La2GaAlO6 in C2/m / DFT (PBE) / E_form: -2.92 eV atom⁻¹